PBEsol run on rock-salt NbC (space group Fm-3m), (001) surface, 4.4 Å film finished: work function Φ = 3.46 eV; vs observed: NbC (Fm-3m): work function 3.8 eV
PBE run on (100) Co₃Ag surface (space group Pmmn), film 8.2 angstroms in thickness finished: work function Φ = 4.83 eV
PBEsol run on (111) beta-Co surface, film 12.0 angstroms in thickness finished: work function Φ = 5.21 eV; vs observed: Co (fcc, Fm-3m): work function 5 eV
LDA run on (100) LaAgAl₃ surface (space group I4mm), film 13.1 angstroms in thickness finished: work function Φ = 4.14 eV